Computed values

gas-phase dissociative electron attachment e⁻ + CHF=CF → CHF + CF⁻, parent molecule: 1,2-difluorovinyl radical | B2GP-PLYP-D3(BJ)//ωB97X-D3(BJ) (remark: not checked against measurements) | thermochemical threshold energy at 0 K: 4.04 eV
polar dissociation of an isolated WO2I2 molecule to WOI2⁺ and O⁻ by electron impact | PBE0-D3(BJ)//ωB97X-D3(BJ) (remark: not checked against measurements) | thermochemical threshold energy at 0 K: 13.66 eV
gas-phase dissociative electron attachment e⁻ + ZnEt2(thf) → ZnEt(thf)⁻ (as loosely held pieces) + C2H5, thf: tetrahydrofuran | PBE0-D3(BJ)//ωB97X-D3(BJ) (remark: not checked against measurements) | thermochemical threshold energy at 0 K: 2.00 eV
gas-phase ion-pair formation e⁻ + ZnCl(OEt) → ZnCl⁻ + OEt⁺ (rearranged) + e⁻ | B2GP-PLYP-D3(BJ)//ωB97X-D3(BJ) (remark: not checked against measurements) | thermochemical threshold energy at 0 K: 7.71 eV
the gas-phase dissociative electron attachment e⁻ + ZrCpH2 → ZrCpH + H⁻ | PBE0-D3(BJ)//ωB97X-D3(BJ) (remark: not checked against measurements) | thermochemical threshold energy at 0 K: 2.25 eV
polar dissociation of an isolated BOF2 molecule to BOF⁺ and F⁻ by electron impact | r2SCAN-D4//ωB97X-D3(BJ) (remark: not checked against measurements) | thermochemical threshold energy at 0 K: 12.92 eV
gas-phase dissociative ionization e⁻ + GeH3(NHtBu) → GeH3⁺ + NHtBu + 2 e⁻ | r2SCAN-D4//ωB97X-D3(BJ) (remark: not checked against measurements) | thermochemical threshold energy at 0 K: 11.18 eV
the gas-phase dissociative electron attachment e⁻ + GeH2(NMe2) → GeH2 + NMe2⁻ | ωB97M-V//ωB97X-D3(BJ) (remark: not checked against measurements) | thermochemical threshold energy at 0 K: 1.54 eV
gas-phase dissociative electron attachment e⁻ + InMe2Et → InMeEt + CH3⁻ | B2GP-PLYP-D3(BJ)//ωB97X-D3(BJ) (remark: not checked against measurements) | thermochemical threshold energy at 0 K: 2.65 eV
gas-phase C2H5⁺ production via e⁻ + C3H8 → C2H5⁺ + CH3 + 2e⁻, parent molecule: propane | CCSD(T)//ωB97X-D3(BJ) | thermochemical threshold energy at 0 K: 11.83 eV
gas-phase dissociative electron attachment e⁻ + ZnH(SMe) → Zn(SMe)⁻ + H | ωB97M-V//ωB97X-D3(BJ) (remark: not checked against measurements) | thermochemical threshold energy at 0 K: 1.67 eV
gas-phase electron-impact dissociative ionization AlCl(SH) + e⁻ → Cl⁺ + Al(SH) + 2e⁻ | PBE0-D3(BJ)//ωB97X-D3(BJ) (remark: not checked against measurements) | thermochemical threshold energy at 0 K: 16.39 eV
reaction RhCl(OH)(g) + e⁻ → RhCl(g) + OH⁺(g) + 2e⁻ | B2GP-PLYP-D3(BJ)//ωB97X-D3(BJ) (remark: not checked against measurements) | thermochemical threshold energy at 0 K: 15.87 eV
the gas-phase dissociative electron attachment e⁻ + IrMeCl → IrCl + CH3⁻ | ωB97M-V//ωB97X-D3(BJ) (remark: not checked against measurements; a ground state's spin is unsure) | thermochemical threshold energy at 0 K: 2.55 eV
the gas-phase dissociative electron attachment e⁻ + MoCpCl2 → MoCpCl⁻ + Cl | r2SCAN-D4//ωB97X-D3(BJ) (remark: not checked against measurements) | thermochemical threshold energy at 0 K: 3.29 eV
gas-phase electron-impact dissociative ionization P(O)H + e⁻ → O⁺ + PH + 2e⁻ | r2SCAN-D4//ωB97X-D3(BJ) (remark: not checked against measurements) | thermochemical threshold energy at 0 K: 19.36 eV
gas-phase dissociative ionization e⁻ + AsHMe2 → AsHMe + CH3⁺ + 2 e⁻ | ωB97M-V//ωB97X-D3(BJ) (remark: not checked against measurements) | thermochemical threshold energy at 0 K: 12.43 eV
dissociative electron attachment to gas-phase WSF2 yielding F⁻ and WSF | PBE0-D3(BJ)//ωB97X-D3(BJ) (remark: not checked against measurements) | thermochemical threshold energy at 0 K: 2.61 eV
gas-phase ion-pair formation e⁻ + CoCl(tmeda) → CoCl⁻ + tmeda⁺ + e⁻, tmeda: tetramethylethylenediamine | PBE0-D3(BJ)//ωB97X-D3(BJ) (remark: not checked against measurements) | thermochemical threshold energy at 0 K: 7.47 eV
dissociative electron capture by gaseous CH3CHFCH3 to give CH3CFCH3⁻ and atomic hydrogen, parent molecule: 2-fluoropropane | r2SCAN-D4//ωB97X-D3(BJ) (remark: not checked against measurements) | thermochemical threshold energy at 0 K: 3.89 eV
gas-phase electron–IrOF2 collision process yielding the IrF2⁺ fragment ion, a neutral O atom and 2 free electrons | r2SCAN-D4//ωB97X-D3(BJ) (remark: not checked against measurements) | thermochemical threshold energy at 0 K: 14.96 eV
gas-phase electron–TeHBr collision process yielding the TeH⁺ fragment ion, a neutral Br atom and 2 free electrons | PBE0-D3(BJ)//ωB97X-D3(BJ) (remark: not checked against measurements) | thermochemical threshold energy at 0 K: 11.15 eV
the gas-phase dissociative ionization e⁻ + ReOF → ReF⁺ + O + 2 e⁻ | B2GP-PLYP-D3(BJ)//ωB97X-D3(BJ) (remark: not checked against measurements) | thermochemical threshold energy at 0 K: 15.10 eV
dissociative electron capture by gaseous SiH3O to give SiH3⁻ and atomic oxygen, parent molecule: siloxy radical | CCSD(T)//ωB97X-D3(BJ) (remark: not checked against measurements) | thermochemical threshold energy at 0 K: 3.14 eV
polar dissociation of an isolated MoF5Cl molecule to MoF5⁺ and Cl⁻ by electron impact | ωB97M-V//ωB97X-D3(BJ) (remark: not checked against measurements) | thermochemical threshold energy at 0 K: 8.46 eV
the gas-phase dissociative ionization e⁻ + InHI → InI⁺ + H + 2 e⁻ | r2SCAN-D4//ωB97X-D3(BJ) (remark: not checked against measurements) | thermochemical threshold energy at 0 K: 9.72 eV
gas-phase dissociative electron attachment e⁻ + Nb(OEt)4 → Nb(OEt)3⁻ + OEt | B2GP-PLYP-D3(BJ)//ωB97X-D3(BJ) (remark: not checked against measurements; spin-contaminated; a structure keeps a stray imaginary mode) | thermochemical threshold energy at 0 K: 4.03 eV
polar dissociation of an isolated AsBr2 molecule to AsBr⁺ and Br⁻ by electron impact | B2GP-PLYP-D3(BJ)//ωB97X-D3(BJ) (remark: not checked against measurements) | thermochemical threshold energy at 0 K: 8.03 eV
dissociative electron capture by gaseous MoOF to give MoF⁻ and atomic oxygen | B2GP-PLYP-D3(BJ)//ωB97X-D3(BJ) (remark: not checked against measurements; a ground state's spin is unsure) | thermochemical threshold energy at 0 K: 5.88 eV
gas-phase dissociative electron attachment e⁻ + MgEt(NH2) → MgEt⁻ + NH2 | ωB97M-V//ωB97X-D3(BJ) (remark: not checked against measurements) | thermochemical threshold energy at 0 K: 2.76 eV
the gas-phase dissociative ionization e⁻ + GeH3Ph → GeH2Ph⁺ + H + 2 e⁻ | CCSD(T)//ωB97X-D3(BJ) (remark: not checked against measurements) | thermochemical threshold energy at 0 K: 10.37 eV
gas-phase dissociative electron attachment e⁻ + AlHPh → AlH + Ph⁻ | PBE0-D3(BJ)//ωB97X-D3(BJ) (remark: not checked against measurements) | thermochemical threshold energy at 0 K: 1.57 eV